Computed values

thermal ALD of Ir on Ir(111) from IrCl(CO)3, then SiH(CH3)3, doses: 10 Pa for 2 s then 100 Pa for 10 s, with 5 s purges
functional: a mean-field microkinetic model on RPBE//rev-vdW-DF2 (worse than guessing on published processes)
remark: this model missed its lab check; the model has no sink for the precursor's carbon, so any that stays limits growth; no growth of Ir, with solid C favoured; that may be false, as this functional puts deposition too far uphill; not yet steady
net Ir gain per ALD cycle at a substrate temperature of 200 °C: 0.0071 atoms/nm²

IrSi deposition on the Si-terminated (011) face of IrSi (indexed with b < a < c) by thermal ALD with successive exposures to Ir(C5H7O2)3 and SiH3N(CH3)2, doses: 10 Pa for 2 s then 100 Pa for 10 s, with 5 s purges, acac: acetylacetonate
functional: a mean-field microkinetic model on optB88-vdW//rev-vdW-DF2 (worse than guessing on published processes)
remark: this model missed its lab check; growth from the precursor alone may be false; the model has no sink for the precursor's carbon, so any that stays limits growth; unlimited, CVD-like growth from an endless supply of gas, off the film's composition, with solid SiO2 favoured
net Ir gain per ALD cycle at a substrate temperature of 400 °C: 6.6 atoms/nm²
net Si gain per ALD cycle at a substrate temperature of 400 °C: 11 atoms/nm²